orthorhombic Ca₂IrPdZn [#44] was studied in r²SCAN, where its energy below which phonons contribute half of the electrical resistivity at 77 K equals 11 meV.
Within HSE06 + SOC, holes in triclinic ZnC₈O₄F₄·4H₂O [#2] (remark: The holes are so heavy that they may hop rather than move in bands, which the calculation assumes) is found to have a S at carrier concentration 1e+18 cm⁻³ and T = 900 K of 773 uV/K, a S at carrier concentration 1e+19 cm⁻³ and T = 900 K of 575 uV/K, a S at carrier concentration 1e+20 cm⁻³ and T = 900 K of 376 uV/K and a S at carrier concentration 1e+21 cm⁻³ and T = 900 K of 168 uV/K.
MgTi2O5 [Cmc21] was studied in r²SCAN, where its calculated band gap of the nonpolar reference structure equals 3.21 eV.
orthorhombic ZnBeSe₂ [#33] was studied in r²SCAN, where its max. longitudinal piezo coefficient e equals 0.13 C m⁻², its longitudinal piezoelectric d constant maximised over direction equals 0.9 pC/N, its largest shear piezoelectric modulus d equals 0.9 pC/N, its hydrostatic charge coefficient dh (absolute value) equals 0.6 pC/N, its maximum longitudinal piezoelectric voltage coefficient g33* equals 11.4 mV m/N and its (k_t²)_max equals 0.1 %.
half-Heusler TbNiSb was studied in r²SCAN, where its centre wavenumber of the strongest Raman band equals 172 cm^-1, its area fraction of the most intense Raman line in per cent equals 58, its scattering efficiency of the strongest Raman line equals 6600 ×10⁻⁹ per cm per sr, its total Raman scattering efficiency S equals 11000 ×10⁻⁹ per cm per sr and its isotropic average of the electronic dielectric tensor equals 16.94.
cubic Sr₆Al₇O₁₆ [#220] was studied in r²SCAN, where its √⟨u²⟩ per Cartesian component for Sr at 0 K equals 0.041 Å, its √⟨u²⟩ per Cartesian component for Al at 0 K equals 0.043 Å and its √⟨u²⟩ per Cartesian component for O at 0 K equals 0.058 Å.
Within r²SCAN, rhombohedral ordered Cd₀.₈Zn₀.₂S [#160] is found to have a calculated bandgap of 1.62 eV.
monoclinic Ca₄HoO(BO₃)₃ [#8] was studied in r²SCAN (remark: signs depend on the cell's orientation), where its piezoelectric charge coefficient d11 equals 1.4 pC/N, its piezoelectric charge coefficient d12 equals 3.3 pC/N, its piezoelectric charge coefficient d13 equals -3.4 pC/N, its piezoelectric charge coefficient d15 equals 4.8 pC/N, its piezoelectric charge coefficient d24 equals 7.0 pC/N and its piezoelectric charge coefficient d26 equals 9.9 pC/N.
Within r²SCAN, monoclinic BiAu₃O₆ [#12] is found to have a cV(298 K) of 0.220 J/(g K).
Within r²SCAN, RbBa2(N3)5 [P2/c] is found to have a N–N nearest-neighbor distance of 1.17 Å, a closest Ba–N contact distance of 2.85 Å and a closest Rb–N contact distance of 3.05 Å.
trigonal NaNiIO₆ [#149] (at 300 kelvin) was studied in r²SCAN, where its wavenumber below which vibrational modes carry 50% of the heat current equals 91 cm^-1 and its wavenumber below which vibrational modes carry 90% of the heat current equals 191 cm^-1.
Within r²SCAN, tetragonal CaCuSF [#129] is found to have a static relative permittivity of 13.9.